DFT results

FeC2N2SeS in Cm
functional: rVV10
remark: not the ground state
DOS within ~0.2 eV of E_F: 0.422 states/eV per atom
spin polarisation in the vicinity of the Fermi level: -88.41 %
largest local spin magnetic moment μ_spin: 3.206 Bohr magnetons

In2C3N6 in C2/m, -3% uniaxial strain along [100]
functional: B3LYP
computed band-gap energy: 3.08 eV

ZnIn3AsSe4 in P1
functional: GGA-PBEsol
mean atomic volume: 27.1 Å^3/atom

half-Heusler ZrRuTe
functional: GW (G₀W₀@PBEsol)
computed band-gap energy: 1.18 eV

LiAgB2O4 in I-4
functional: GGA-PBEsol
ΔE_f: -1.88 eV/atom

L12 Pt3In in Pm-3m, +2.25% uniaxial strain along [111]
functional: optB88-vdW
remark: without LO-TO splitting
highest optical phonon frequency at Γ: 174 cm^-1

ordered Ga0.25Al0.75As in Amm2
functional: GGA-PBEsol
mean atomic volume: 22.8 Å^3/atom

Hf2TiSiO8 in I-4m2, at 6 GPa
functional: r²SCAN
unit cell dimension a: 6.611 Å
c: 6.135 Å
ρ: 6.947 g/cm^3
average nearest-neighbour interatomic distance: 1.766 Å
distance from titanium to the closest atom in its first coordination shell: 1.776 Å
longest Ti bond length in the first coordination shell: 1.776 Å

Ti2SSe2Te in P3m1
functional: HSE
remark: doubtful: it includes the strain energy of another functional's geometry
ΔE_f: -1.21 eV/atom

Zn2InN in R-3m
functional: r²SCAN
remark: doubtful
intraband plasma frequency ω_p (E ∥ c): 3.369 eV
bulk resistivity × MFP, c direction: 21.14 10⁻¹⁶ Ω m²

zinc-blende AlAs in F-43m, -0.75% biaxial strain in the (001) plane
functional: DD-RSH-CAM
computed minimum direct band gap: 2.901 eV
expt.: unstrained AlAs (zincblende, F-43m): smallest direct gap 2.95 eV (300 K)

Hg3GeO4 in P1
functional: LDA
computed minimum direct band gap: 2.031 eV